Relaxed structures from a DFT study of O on C's site at the Si core of the 90° Shockley partial in SiC (F-43m)

They can include metastable forms and reference structures, such as a clean host or a free molecule. Learned potentials proposed many of the starting structures, and made any amorphous part.

The defect in the dipole's cell (C287OSi288), relaxed in r2SCAN:
576
Lattice="15.0888 -15.1411 0.0158 16.9147 15.1411 -0.0209 0 0 12.3218" pbc="T T T"
C 15.711 -12.925 0.019
Si 17.458 -12.279 0.03
C 12.056 -10.42 0.012
C 17.395 -10.392 0.017
Si 13.838 -9.78 0.012
Si 19.145 -9.73 0.013
C 8.446 -7.887 0.015
C 19.137 -7.859 0.007
Si 15.61 -7.254 0.006
C 20.929 -5.377 0.006
Si 22.703 -4.784 0.022
Si 6.625 -4.684 0.011
C 22.755 -2.899 0.023
C 27.85 -2.917 0.009
C 6.588 -2.767 0.012
Si 2.892 -2.186 0.019
C 14.267 -0.316 -0.003
Si 0.82 0.324 0.013
C 16.266 2.211 -0.004
C 27.269 2.155 0.008
C 5.846 2.337 0.037
C 11.026 2.316 0.004
Si 18.071 2.844 -0.007
Si 29.046 2.826 -0.002
Si 12.79 2.879 0.001
C 18.15 4.736 0
C 23.548 4.681 0.029
C 12.852 4.751 0.006
Si 25.352 5.327 0.005
Si 14.619 5.371 0.002
Si 19.949 5.358 0.005
C 9.343 7.244 -0.002
C 14.635 7.251 0.006
C 19.972 7.26 0.003
Si 11.106 7.852 0.021
Si 16.401 7.887 0.001
Si 21.764 7.896 0.006
C 11.085 9.715 0.048
C 16.37 9.776 -0.002
C 21.75 9.806 -0.004
Si 12.831 10.355 0.007
Si 18.136 10.414 -0.005
C 18.044 12.303 -0.01
Si 14.476 12.907 -0.014
C 2.628 -0.301 0.05
Si 10.754 0.475 0.113
Si 23.542 2.755 0.066
Si 24.526 -2.324 0.172
Si 6.14 0.496 0.226
C 25.058 -0.5 0.609
Si 8.512 0.558 1.235
C 26.593 -0.494 1.319
C 9.415 -2.712 1.402
C 11.135 -7.895 1.544
C 16.493 -7.882 1.547
C 21.777 -7.874 1.541
Si 12.934 -7.258 1.544
Si 18.262 -7.244 1.548
C 12.972 -5.357 1.538
C 18.294 -5.364 1.543
C 7.559 -5.296 1.545
Si 9.374 -4.665 1.488
Si 14.776 -4.731 1.54
Si 20.069 -4.75 1.545
C 20.151 -2.866 1.538
C 14.881 -2.839 1.538
Si 16.695 -2.204 1.534
Si 11.33 -2.149 1.502
C 22.171 -0.38 1.488
C 16.926 -0.317 1.519
Si 13.445 0.331 1.537
Si 18.754 0.312 1.495
Si 30.177 0.31 1.516
C 13.626 2.217 1.537
C 18.954 2.201 1.526
C 8.438 2.398 1.518
Si 15.41 2.848 1.537
Si 20.791 2.806 1.532
Si 10.188 2.958 1.541
C 15.488 4.735 1.541
C 20.845 4.711 1.542
C 26.245 4.663 1.539
C 10.22 4.806 1.543
Si 6.694 5.412 1.517
Si 11.986 5.384 1.546
Si 17.27 5.368 1.54
C 17.292 7.26 1.541
C 22.67 7.255 1.549
Si 13.75 7.874 1.548
Si 19.074 7.894 1.541
C 13.719 9.75 1.55
C 19.049 9.791 1.537
Si 15.468 10.396 1.538
Si 20.831 10.438 1.537
C 15.377 12.281 1.527
Si 17.117 12.932 1.528
C 16.893 14.823 1.527
C 13.054 -12.938 1.551
Si 14.815 -12.296 1.559
C 14.74 -10.407 1.553
C 20.021 -10.337 1.553
Si 11.134 -9.81 1.553
Si 16.506 -9.768 1.555
Si 23.549 -7.289 1.552
Si 7.549 -7.232 1.556
C 23.545 -5.442 1.559
Si 25.295 -4.837 1.626
C 3.842 -2.807 1.558
Si 21.926 -2.271 1.553
Si 26.969 -2.33 1.557
Si 5.628 -2.122 1.577
C 11.669 -0.285 1.551
Si 3.462 0.349 1.595
C 3.251 2.238 1.557
Si 26.27 2.725 1.554
Si 4.96 2.945 1.558
Si 22.654 5.33 1.567
C 11.992 7.246 1.558
C 25.267 -2.994 1.716
C 5.278 -0.247 1.681
C 24.383 2.107 1.657
Si 23.92 0.232 1.87
C 9.045 -0.258 2.915
Si 8.588 -2.091 2.993
C 29.282 -0.337 3.017
Si 21.338 0.27 3.017
Si 27.404 0.263 2.967
Si 7.562 2.985 3.049
C 15.71 -12.925 3.101
Si 17.457 -12.281 3.111
C 12.053 -10.427 3.089
C 17.392 -10.396 3.099
Si 13.836 -9.785 3.09
Si 19.144 -9.744 3.099
C 8.445 -7.885 3.093
C 13.827 -7.89 3.083
C 19.13 -7.876 3.092
Si 15.611 -7.255 3.086
Si 20.896 -7.267 3.085
Si 10.24 -7.234 3.076
C 15.65 -5.366 3.079
C 20.906 -5.411 3.086
C 10.262 -5.301 3.054
Si 22.672 -4.843 3.093
Si 12.085 -4.704 3.072
Si 17.434 -4.732 3.082
Si 6.656 -4.634 3.092
C 22.679 -3.017 3.089
C 27.853 -2.903 3.104
C 12.163 -2.804 3.072
C 17.537 -2.845 3.075
C 6.649 -2.663 3.093
Si 2.872 -2.193 3.096
Si 14.02 -2.193 3.076
Si 19.326 -2.222 3.075
C 2.607 -0.304 3.115
C 14.267 -0.308 3.085
C 19.543 -0.333 3.053
Si 0.816 0.323 3.087
Si 16.086 0.324 3.072
Si 10.818 0.357 3.074
C 11.004 2.243 3.066
C 16.275 2.212 3.072
C 21.655 2.158 3.096
C 27.244 2.161 3.067
C 5.809 2.372 3.096
Si 18.079 2.841 3.07
Si 29.034 2.815 3.065
Si 12.778 2.855 3.077
C 12.843 4.736 3.084
C 18.155 4.736 3.077
C 23.546 4.682 3.129
C 7.57 4.83 3.063
Si 25.353 5.326 3.086
Si 9.34 5.409 3.079
Si 14.615 5.363 3.082
Si 19.954 5.359 3.082
C 14.63 7.245 3.086
C 9.339 7.26 3.085
C 19.978 7.265 3.08
Si 11.109 7.85 3.103
Si 16.398 7.883 3.082
Si 21.774 7.907 3.085
C 11.094 9.702 3.131
C 16.364 9.771 3.078
C 21.768 9.831 3.076
Si 12.831 10.359 3.096
Si 18.129 10.408 3.076
C 18.031 12.296 3.069
Si 14.47 12.916 3.059
Si 23.531 2.757 3.186
Si 24.36 -2.347 3.269
Si 5.981 0.518 3.257
C 23.845 -0.512 3.733
Si 8.077 0.519 4.271
C 22.303 -0.5 4.404
C 13.038 -12.942 4.628
Si 14.806 -12.301 4.638
C 14.735 -10.411 4.634
C 20.024 -10.353 4.648
Si 11.152 -9.786 4.627
Si 16.502 -9.771 4.637
C 11.144 -7.879 4.614
C 16.49 -7.885 4.629
C 21.776 -7.869 4.631
Si 12.939 -7.251 4.619
Si 23.547 -7.279 4.642
Si 7.546 -7.233 4.634
Si 18.259 -7.247 4.629
C 12.976 -5.354 4.608
C 18.289 -5.37 4.625
C 23.547 -5.425 4.647
C 7.553 -5.302 4.628
Si 20.063 -4.764 4.625
Si 9.369 -4.664 4.606
Si 14.778 -4.729 4.616
C 20.137 -2.89 4.62
C 3.81 -2.83 4.629
C 14.886 -2.84 4.61
C 9.404 -2.735 4.586
Si 21.909 -2.327 4.611
Si 26.964 -2.273 4.635
Si 11.295 -2.154 4.627
Si 16.697 -2.202 4.613
Si 5.576 -2.141 4.636
C 26.737 -0.381 4.552
C 16.928 -0.316 4.609
Si 13.426 0.339 4.629
Si 18.734 0.317 4.597
Si 30.153 0.307 4.579
C 3.247 2.233 4.641
C 13.632 2.221 4.616
C 18.942 2.206 4.614
C 8.427 2.328 4.568
Si 15.417 2.847 4.614
Si 20.771 2.82 4.62
Si 26.34 2.804 4.639
Si 4.968 2.92 4.646
Si 10.186 2.907 4.603
C 15.491 4.735 4.62
C 20.837 4.721 4.627
C 26.281 4.708 4.622
C 10.211 4.773 4.612
Si 22.646 5.34 4.649
Si 6.692 5.415 4.611
Si 11.981 5.372 4.627
Si 17.272 5.365 4.619
C 11.988 7.237 4.639
C 17.291 7.256 4.621
C 22.666 7.259 4.63
Si 13.749 7.868 4.628
Si 19.071 7.887 4.621
C 13.72 9.742 4.629
C 19.041 9.781 4.616
Si 15.466 10.396 4.618
Si 20.819 10.423 4.616
C 15.374 12.285 4.606
Si 17.114 12.932 4.609
C 16.885 14.823 4.599
Si 25.304 -4.825 4.685
C 25.281 -2.973 4.742
C 5.148 -0.281 4.719
C 11.57 -0.269 4.661
Si 3.407 0.338 4.67
C 24.557 2.141 4.743
Si 24.99 0.258 4.956
C 7.806 -0.295 5.956
Si 21.509 0.261 6.048
C 10.28 -5.34 6.128
Si 12.095 -4.72 6.146
C 12.2 -2.828 6.136
Si 14.036 -2.197 6.149
Si 8.323 -2.148 6.071
C 14.292 -0.313 6.146
C 19.627 -0.335 6.099
C 29.366 -0.341 6.137
Si 16.087 0.324 6.143
Si 27.57 0.261 6.088
C 21.686 2.159 6.137
Si 7.581 2.939 6.12
C 7.575 4.794 6.14
Si 14.476 12.907 6.149
C 15.707 -12.927 6.182
Si 17.454 -12.282 6.189
C 12.057 -10.422 6.17
C 17.393 -10.395 6.18
Si 13.838 -9.781 6.173
Si 19.144 -9.736 6.178
C 8.446 -7.886 6.173
C 13.827 -7.886 6.163
C 19.136 -7.863 6.171
Si 10.246 -7.25 6.153
Si 15.61 -7.253 6.167
Si 20.906 -7.25 6.171
C 15.648 -5.362 6.16
C 20.929 -5.378 6.171
Si 22.702 -4.785 6.186
Si 6.604 -4.698 6.169
Si 17.434 -4.729 6.162
C 22.755 -2.899 6.186
C 27.85 -2.917 6.171
C 6.527 -2.808 6.166
C 17.539 -2.84 6.156
Si 2.878 -2.195 6.182
Si 19.336 -2.218 6.15
C 2.609 -0.308 6.217
Si 0.809 0.321 6.18
Si 6.041 0.361 6.205
C 16.273 2.213 6.155
C 27.269 2.155 6.17
C 5.868 2.259 6.168
C 11.074 2.352 6.15
Si 18.075 2.844 6.154
Si 23.542 2.756 6.227
Si 29.046 2.825 6.159
Si 12.824 2.901 6.157
C 18.151 4.735 6.161
C 23.548 4.681 6.19
C 12.867 4.767 6.166
Si 25.352 5.328 6.165
Si 9.342 5.389 6.153
Si 14.629 5.379 6.163
Si 19.948 5.355 6.166
C 9.34 7.244 6.161
C 14.638 7.256 6.167
C 19.968 7.254 6.164
Si 11.105 7.852 6.182
Si 16.402 7.889 6.162
Si 21.757 7.887 6.168
C 11.085 9.715 6.21
C 16.367 9.775 6.159
C 21.734 9.788 6.158
Si 12.831 10.355 6.168
Si 18.132 10.41 6.157
C 18.035 12.298 6.152
Si 24.526 -2.324 6.333
Si 10.925 0.503 6.261
C 25.058 -0.501 6.77
Si 8.836 0.498 7.26
C 26.592 -0.495 7.481
Si 9.379 -4.683 7.645
C 9.424 -2.762 7.568
C 22.169 -0.38 7.65
C 8.449 2.304 7.633
C 13.055 -12.938 7.714
Si 14.817 -12.297 7.722
C 14.739 -10.408 7.715
C 20.029 -10.364 7.706
Si 11.135 -9.815 7.708
Si 16.506 -9.77 7.717
C 11.138 -7.904 7.694
C 16.492 -7.883 7.708
C 21.778 -7.886 7.708
Si 12.934 -7.26 7.701
Si 23.547 -7.295 7.715
Si 7.548 -7.237 7.717
Si 18.261 -7.245 7.709
C 12.974 -5.359 7.691
C 18.293 -5.364 7.704
C 23.544 -5.446 7.722
C 7.557 -5.305 7.702
Si 14.776 -4.729 7.698
Si 20.068 -4.749 7.708
C 20.15 -2.865 7.699
C 3.833 -2.814 7.723
C 14.883 -2.836 7.695
Si 21.925 -2.271 7.714
Si 26.969 -2.331 7.719
Si 11.346 -2.159 7.66
Si 16.697 -2.201 7.694
Si 5.619 -2.148 7.736
C 11.765 -0.302 7.716
C 16.928 -0.315 7.683
Si 3.481 0.344 7.744
Si 13.501 0.327 7.703
Si 18.754 0.313 7.658
Si 30.182 0.31 7.685
C 3.259 2.23 7.711
C 13.643 2.219 7.698
C 18.954 2.201 7.689
Si 26.269 2.723 7.715
Si 20.79 2.805 7.695
Si 4.978 2.908 7.698
Si 10.199 2.943 7.685
Si 15.42 2.851 7.699
C 15.493 4.737 7.703
C 20.844 4.71 7.704
C 26.244 4.661 7.699
C 10.218 4.793 7.701
Si 22.653 5.328 7.729
Si 6.697 5.396 7.683
Si 11.988 5.38 7.705
Si 17.273 5.369 7.702
C 11.99 7.243 7.718
C 17.292 7.26 7.703
C 22.669 7.251 7.71
Si 13.749 7.873 7.709
Si 19.073 7.892 7.703
C 13.718 9.75 7.712
C 19.046 9.788 7.699
Si 15.468 10.396 7.7
Si 20.827 10.431 7.698
C 15.379 12.282 7.691
Si 17.12 12.932 7.694
C 16.902 14.823 7.702
Si 25.294 -4.84 7.788
C 5.323 -0.261 7.797
C 24.382 2.106 7.819
C 25.266 -2.996 7.878
Si 23.918 0.232 8.031
C 9.139 -0.31 8.923
Si 8.633 -2.14 9.142
Si 27.404 0.262 9.128
C 12.052 -10.428 9.25
C 13.825 -7.89 9.244
C 19.131 -7.881 9.248
Si 10.247 -7.258 9.227
Si 15.609 -7.255 9.246
Si 20.895 -7.27 9.246
C 10.278 -5.351 9.194
C 15.647 -5.365 9.24
C 20.905 -5.413 9.246
Si 12.091 -4.718 9.228
Si 17.432 -4.731 9.242
Si 6.663 -4.639 9.25
C 12.181 -2.816 9.227
C 17.535 -2.844 9.237
C 6.668 -2.672 9.249
Si 14.029 -2.194 9.236
Si 19.325 -2.22 9.237
C 19.541 -0.333 9.216
C 29.282 -0.338 9.18
Si 10.871 0.334 9.215
Si 16.092 0.324 9.244
Si 21.337 0.27 9.179
C 11.006 2.229 9.219
C 16.275 2.212 9.239
C 27.244 2.16 9.228
Si 18.079 2.842 9.234
Si 29.035 2.815 9.226
Si 7.574 2.919 9.194
Si 12.781 2.851 9.234
C 12.842 4.732 9.244
C 18.156 4.736 9.24
C 7.584 4.78 9.22
Si 25.352 5.322 9.247
Si 9.342 5.391 9.239
Si 14.615 5.362 9.243
Si 19.954 5.359 9.244
C 9.338 7.247 9.247
C 14.63 7.244 9.247
C 19.979 7.266 9.242
Si 16.399 7.884 9.243
Si 21.774 7.907 9.246
C 16.368 9.773 9.24
C 21.771 9.831 9.237
Si 18.134 10.412 9.238
C 18.043 12.303 9.234
Si 14.471 12.915 9.222
C 15.721 -12.926 9.263
Si 17.469 -12.285 9.271
C 17.396 -10.4 9.258
Si 13.835 -9.785 9.251
Si 19.148 -9.752 9.253
C 8.446 -7.893 9.253
Si 22.671 -4.844 9.254
C 22.677 -3.018 9.25
C 27.853 -2.904 9.266
Si 2.891 -2.191 9.265
C 2.671 -0.298 9.295
C 14.281 -0.309 9.267
Si 0.847 0.325 9.258
C 21.654 2.157 9.258
C 5.813 2.355 9.255
Si 23.53 2.756 9.348
C 23.544 4.679 9.29
Si 11.108 7.843 9.265
C 11.093 9.697 9.292
Si 12.83 10.356 9.257
Si 24.359 -2.348 9.43
Si 6.012 0.508 9.378
C 23.844 -0.513 9.894
Si 8.128 0.425 10.22
C 22.303 -0.501 10.565
Si 9.402 -4.734 10.74
C 9.481 -2.861 10.693
C 26.735 -0.382 10.712
Si 30.159 0.308 10.738
C 8.419 2.22 10.745
C 13.041 -12.941 10.789
Si 14.811 -12.301 10.798
C 14.736 -10.41 10.794
C 20.028 -10.347 10.802
Si 11.152 -9.789 10.79
Si 16.504 -9.772 10.795
C 11.145 -7.885 10.778
C 16.489 -7.885 10.788
C 21.779 -7.876 10.784
Si 12.938 -7.254 10.781
Si 23.549 -7.282 10.801
Si 7.547 -7.24 10.795
Si 18.258 -7.249 10.786
C 12.976 -5.357 10.772
C 18.288 -5.371 10.783
C 23.547 -5.428 10.806
C 7.563 -5.311 10.787
Si 20.062 -4.763 10.784
Si 25.304 -4.827 10.846
Si 14.778 -4.73 10.778
C 20.136 -2.89 10.78
C 3.847 -2.805 10.794
C 14.886 -2.841 10.776
Si 21.908 -2.327 10.772
Si 26.963 -2.273 10.795
Si 11.313 -2.186 10.779
Si 16.697 -2.203 10.778
Si 5.633 -2.112 10.813
C 11.525 -0.285 10.841
C 16.928 -0.317 10.78
Si 13.402 0.333 10.804
Si 18.734 0.316 10.763
C 3.262 2.237 10.807
C 13.615 2.215 10.783
C 18.942 2.206 10.778
Si 15.407 2.844 10.778
Si 20.77 2.82 10.782
Si 26.339 2.803 10.8
Si 4.974 2.931 10.807
Si 10.174 2.872 10.766
C 10.204 4.746 10.772
C 15.487 4.733 10.782
C 20.837 4.721 10.788
C 26.28 4.707 10.783
Si 22.646 5.34 10.81
Si 6.699 5.405 10.762
Si 11.975 5.359 10.787
Si 17.271 5.366 10.78
C 11.984 7.228 10.8
C 17.293 7.259 10.782
C 22.666 7.258 10.791
Si 13.747 7.863 10.789
Si 19.076 7.893 10.782
C 13.72 9.739 10.79
C 19.052 9.791 10.777
Si 15.467 10.396 10.779
Si 20.835 10.44 10.776
C 15.377 12.286 10.767
Si 17.12 12.933 10.77
C 16.896 14.825 10.758
C 25.281 -2.975 10.902
Si 3.491 0.351 10.863
C 24.556 2.14 10.904
C 5.303 -0.234 10.959
Si 24.989 0.258 11.117
O 8.146 -0.766 11.371
Si 8.424 -2.247 12.109
Si 21.51 0.261 12.209
Si 27.57 0.262 12.246
C 13.826 -7.885 12.326
Si 10.248 -7.255 12.322
Si 20.908 -7.249 12.325
C 15.647 -5.363 12.322
C 10.283 -5.349 12.301
Si 12.097 -4.723 12.313
Si 17.434 -4.731 12.323
C 12.2 -2.83 12.307
C 17.539 -2.843 12.318
Si 14.032 -2.202 12.315
Si 19.337 -2.219 12.312
C 19.629 -0.336 12.261
C 29.364 -0.34 12.292
Si 16.074 0.322 12.309
C 21.686 2.159 12.299
Si 7.581 2.946 12.292
C 7.582 4.8 12.29
Si 9.346 5.39 12.312
